- AlBS$_{3}$ (space group Cmc2$_{1}$): r2SCAN+rVV10 (remark: without LO-TO splitting) highest optical phonon frequency at Γ 775 1/cm
- MgCd3Te4 (space group I-42m): r2SCAN and r2SCAN+rVV10 static dielectric constant κ 9.5
- Cu2HgGeTeSe3 (space group Cm): r2SCAN+rVV10 V/N 24.1 A^3/atom
- Ca$_{4}$GeP$_{4}$ (space group P4$_{2}$/nmc), conduction electrons: r2SCAN with spin–orbit coupling (remark: The undoped crystal's own electrons and holes change the coefficient by 10 μV/K or more up to 10¹⁸ per cm³ at 600 K and up to 10¹⁹ at 900 K, and the second set's often at heavier doping and lower temperature too. Those values hang on the gap, and on giving electrons and holes the same relaxation time. r2SCAN usually makes a gap too narrow. HSE06 gives these bands a gap of 0.79 eV) Seebeck coefficient at 300 K and a carrier concentration of 1e+18 cm⁻³ -415 μV K⁻¹, Seebeck coefficient at 300 K and a carrier concentration of 1e+19 cm⁻³ -224 μV K⁻¹, Seebeck coefficient at 300 K and a carrier concentration of 1e+20 cm⁻³ -73 μV K⁻¹
- CuNiFe$_{4}$O$_{8}$ (space group C2/m), 600 K: r2SCAN+U intragranular κ$_{lat}$ along the a axis (grain size 100 nm) 5.0 W/(m·K), intragranular κ$_{lat}$ along the b axis (grain size 100 nm) 6.7 W/(m·K), lattice contribution to the thermal conductivity along c within one grain of size 100 nm 5.9 W/(m·K)
- Sr$_{2}$CrZrO$_{6}$ (space group I4/m): r2SCAN+U and HSE06 wavenumber of the highest-lying longitudinal polar phonon 788 1/cm
- Ba$_{2}$WF$_{8}$ (space group C2/m): r2SCAN+U and HSE06 (remark: has imaginary modes) electronic part of the relative permittivity (ε$_{el}$) 2.18, n 1.48, linear birefringence 0.050, R (below E$_{g}$) 0.037, electronic polarizability α$_{e}$ 13.6 Å³ per formula unit, wavenumber of the highest-lying longitudinal polar phonon 619 1/cm
- CsUO$_{3}$Cl (space group P2$_{1}$/m): r²SCAN position of the strongest Raman peak 795 1/cm, integrated intensity of the strongest Raman line as a percentage of the total 30, Raman efficiency of the strongest peak 320 ×10⁻⁹ per cm per sr, total Raman scattering efficiency S 1100 ×10⁻⁹ per cm per sr, mean ε$_{∞}$ 3.30
- LiFe$_{2}$F$_{6}$ (space group P4$_{2}$nm), 300 K: r2SCAN+U 100 × F$_{cubic}$/F$_{harmonic}$ at classical thermal displacements 23, Γ$_{4ph}$ as a percentage of Γ$_{total}$ for heat-carrying phonons 10, off-diagonal contribution to lattice thermal conductivity in percent 16
- AgCuHgGeS$_{4}$ (space group I$\bar{4}$): HSE06 with spin–orbit coupling thermopower of the undoped material at 600 K assuming DOS-proportional scattering -852 μV K⁻¹, thermopower of the undoped material at 900 K assuming DOS-proportional scattering -555 μV K⁻¹
- SrZr2F10 (space group C2/c), holes: HSE06 with spin–orbit coupling (remark: The holes are so heavy that they may hop rather than move in bands, which the calculation assumes) Seebeck coefficient at 600 K and a carrier concentration of 1e+18 cm⁻³ 813 μV K⁻¹, Seebeck coefficient at 600 K and a carrier concentration of 1e+19 cm⁻³ 614 μV K⁻¹, Seebeck coefficient at 600 K and a carrier concentration of 1e+20 cm⁻³ 416 μV K⁻¹, Seebeck coefficient at 600 K and a carrier concentration of 1e+21 cm⁻³ 218 μV K⁻¹
- copper(II) hexafluoroantimonate (space group P$\bar{1}$): r2SCAN+rVV10 V/N 12.7 A^3/atom